First-principles data

According to r2SCAN+U, NbCoLaCaO6 (Pc) has a theoretical smallest direct gap of 3.12 eV.
According to r2SCAN+rVV10, TeS7Br2 (Pnma) has a theoretical smallest direct gap of 2.31 eV and a theoretical band gap including spin-orbit coupling of 2.24 eV.
At the HSE06 hybrid DFT level, CrKSeS (R3m) shows a theoretical smallest direct gap of 2.50 eV.
At the HSE06 hybrid DFT level, As5Te7I (Cm) shows a theoretical smallest direct gap of 0.79 eV, a theoretical band gap including spin-orbit coupling of 0.59 eV and a theoretical Eg^dir (with SOC) of 0.62 eV.
According to HSE06 hybrid DFT, ScTlCs2Br6 (R-3) has a theoretical smallest direct gap of 4.00 eV, a theoretical band gap including spin-orbit coupling of 3.84 eV and a theoretical Eg^dir (with SOC) of 3.86 eV.
At the GW (G0W0@r2SCAN) level, Mg3PN (P4/mbm) shows a theoretical smallest direct gap of 2.66 eV, a QP weight at the VBM of 0.77 and a quasiparticle weight at the conduction band minimum of 0.80.
According to r2SCAN+U+rVV10, CsPbVI6 (P1) has a theoretical smallest direct gap of 0.96 eV and a theoretical band gap including spin-orbit coupling of 0.68 eV.
At the r2SCAN+rVV10 level, TlPbDyCl6 (P-31c) (remark: 4f levels left out) shows a theoretical smallest direct gap of 4.43 eV.